CaIn₂P₂ [P6₃/mmc]
functional: DFT-HSE06
calculated Eg^dir: 1.26 eV

Rb₄Ti₄Si₃O₁₆ [P4̄3m]
functional: DFT-r2SCAN
calculated Eg^dir: 3.49 eV

K₄Fe₃F₁₂ [R3̄m]
functional: DFT-HSE06
calculated Eg^dir: 2.26 eV
crystal density: 3.34 g cm⁻³
signed distance to the hull of all other phases (positive above): 7 meV atom⁻¹

TlGaO2 [R32]
functional: DFT-HSE06
calculated Eg^dir: 3.60 eV
crystal density: 8.01 g cm⁻³
signed distance to the hull of all other phases (positive above): -21 meV atom⁻¹

YGaF₆ [Fm3̄m]
functional: r2SCAN0
calculated Eg^dir: 10.41 eV
crystal density: 3.44 g cm⁻³
signed distance to the hull of all other phases (positive above): 40 meV atom⁻¹

orthorhombic CaHfO3 [Pnma]
functional: r2SCANh
calculated Eg^dir: 5.94 eV
calculated band gap including spin-orbit coupling: 5.88 eV
crystal density: 7.00 g cm⁻³
signed distance to the hull of all other phases (positive above): -38 meV atom⁻¹

beta-silver metavanadate [Cm]
functional: DFT-HSE06
calculated Eg^dir: 2.87 eV

NaLiSr₂F₆ [P2₁/c]
functional: DFT-HSE06
calculated Eg^dir: 9.38 eV